According to r2SCAN+rVV10, Ca₃TeSe₂ (#71) has a density ρ of 4.03 g/cm³, a formation energy ΔE_cp relative to the most competing phases of 25 meV per atom and an atomisation energy per atom of 4.60 eV atom⁻¹. As measured, Lu2MnS4 (Fd-3m) has a density of 5.44 g/cm³ (spinel). According to DFT (r2SCAN), Lu₂MnS₄ (lutetium manganese sulfide) (#227) has a density ρ of 5.47 g/cm³, a formation energy ΔE_cp relative to the most competing phases of -5 meV per atom and an atomisation energy per atom of 5.37 eV atom⁻¹. According to DFT (r2SCAN), Sr₄GeN₄ (#14) has a density ρ of 4.83 g/cm³, a formation energy ΔE_cp relative to the most competing phases of -7 meV per atom and an atomisation energy per atom of 4.14 eV atom⁻¹. According to DFT (r2SCAN), TbDy₂Ru intermetallic (#62) has a density ρ of 9.22 g/cm³, a formation energy ΔE_cp relative to the most competing phases of -1 meV per atom and a N(E_F) of 0.61 per eV per atom.